formula  space group  functional  calculated energy gap [eV]  measured
RbSb  P2_12_12_1  r2SCAN+D3  0.9  band gap = 0.88 eV